Calculated properties

crystal & system & method & remark & mean energy of the lowest majority-spin Hf d level in the conduction band (above the valence band edge) [eV] & bottom of the lowest majority-spin Hf d level in the conduction band (above the valence band edge) [eV] & top of the lowest majority-spin Hf d level in the conduction band (above the valence band edge) [eV] & filling of the lowest majority-spin Hf d level in the conduction band [%] & share on Hf of the lowest majority-spin Hf d level in the conduction band [%] \\
\hline
bulk InAs (F-43m) in which 3.12% of the indium sites are occupied by hafnium (impurity density 5.6×10²⁰ cm⁻³) & periodically arranged neutral impurities, cell dimensions from r2SCAN+rVV10 for the undoped crystal, no spin-orbit interaction & LAK on r²SCAN geometries & not checked against measurements; dopant states pin the Fermi level, so the carrier count is an estimate & 1.69 & 1.61 & 1.80 & 30 & 58 \\